Calculated properties

atomic oxygen adsorbed on the Mo(110) surface with 1.7 preadsorbed acetylacetonate ligands per nm², 1.75 nm² cell, acac: acetylacetonate | r²SCAN+rVV10//rev-vdW-DF2 (remark: the same calculation in rev-vdW-DF2 missed its lab check on clean surfaces; the search may have missed a lower arrangement of the layer; the clean surface's cell may differ in width) | change in adsorption energy relative to the clean surface (positive = weaker binding) -0.11 eV
a-Al2O3/a-InGaZnO4 stack, Ga atom (bonded to 3 O at 1.77 to 1.80 Å and 1 S at 2.28 Å; bonded to the added S; 1.0 Å into the amorphous InGaZnO4 from the interface) at an O vacancy with added S (charge +2; 1.6 Å into the amorphous InGaZnO4 from the interface) in a stack | r²SCAN ΔSCF on HSE06 geometries (remark: atoms' shifts narrowly missed their lab check; one small model of the interface) | Ga 2p core-level shift with respect to the mean binding energy in the interior of a-InGaZnO4 without the defect 0.19 eV